Calculated properties

C$_{2}$H$_{9}$Ag$_{2}$N$_{2}$S$_{3}$Sb (Pc, No. 7) by r²SCAN+rVV10 and r²SCAN (remark: signs depend on the cell's orientation) => piezoelectric stress coefficient (e11) 0.34 C/m², piezoelectric stress coefficient (e12) 0.00 C/m², piezoelectric stress coefficient (e13) 0.15 C/m², piezoelectric stress coefficient (e15) -0.04 C/m², piezoelectric stress coefficient (e24) -0.04 C/m², piezoelectric stress coefficient (e26) 0.05 C/m²